Calculated properties

Q: What does r²SCAN+rVV10 give for a surface Cu atom (bonded to 7 Cu, and to O of the adsorbate; 0.1 Å above the adsorbate-free surface's top heavy atom; one of 2 alike) beside the adsorbed product of the step H2O → OH* + H* (H2O dissociates at a bond to H) on bare Cu(110) (coverage 0.93 per nm²) (remark: the product may have lower forms)?
A: The smallest bonded Cu–Cu distance is 2.47 angstrom, the largest bond length d(Cu–Cu) is 2.58 angstrom and the Cu–O bond length to the adsorbate is 1.92 angstrom.